DFT (r2SCAN) predicts that the recoil ejection of Br from the surface of initially bare Ge(100), with buckled dimers (p(2×2)), then modified (added HBr: 0.8 per nm²) (kick along the outward normal to the Br atom, which has 1 Br-Ge bond to the surface and is outermost, 1.28 nm² cell at 0 K) has an initial length of the Br–Ge bond to the surface of 2.36 Å and a q(Br) of the kicked atom (Bader partitioning, before recoil) of -0.48 e.